compound	functional	polycrystalline shear modulus G [GPa]	E_iso [GPa]	isotropic Poisson's ratio	elastic stiffness constant C11 [GPa]	elastic stiffness constant C12 [GPa]	elastic stiffness constant C13 [GPa]
NaCl-type YbS	LAK	53.0	126	0.191	169	17.9	17.9